gas-phase reaction OCHNCO → HCO + NCO by r2SCAN+rVV10//PBE0-D3(BJ) (remark: not checked against measurements) => 298 K enthalpy of reaction 385.8 kJ/mol
the gas-phase reaction cyclo[C(CH2CH3)(SiI3)CHCHCHCH] → cyclo[CHCHCHCHCI(CH2CH3)] + SiI2 by optB88-vdW//PBE0-D3(BJ) (remark: not checked against measurements) => 298 K enthalpy of reaction 239.5 kJ/mol
the gas-phase reaction PH2(NHMe) → PH3 + HN=CH2 by ωB97M-V//PBE0-D3(BJ) (remark: not checked against measurements) => molar enthalpy of reaction, Δ_rH_m, at 298 K 93.0 kJ/mol, G(products) − G(reactants) at 298 K and 1 bar 50 kJ/mol, G(products) − G(reactants) at 500 K and 1 bar 21 kJ/mol, G(products) − G(reactants) at 700 K and 1 bar -7 kJ/mol
gas-phase reaction SiCl3CH2CHCH2 → SiCl3CHCHCH2 + H by ωB97M(2)//PBE0-D3(BJ) (remark: not checked against measurements) => 298 K enthalpy of reaction 362.1 kJ/mol